compound & system & functional & remark & stable charge with the Fermi level at the VBM of amorphous Y2O3 [e] & stable charge with the Fermi level at the CBM of amorphous Y2O3 [e] \\
\hline
near-interface oxygen vacancy in a-Y$_{2}$O$_{3}$/a-SiO$_{2}$ & 5.6 Å into the amorphous SiO2 from interface 1, at a site bonded to 2 Si & HISS & one site in one model; shallow levels aren't counted; includes a wider rearrangement of the stack & 2 & 0.00 \\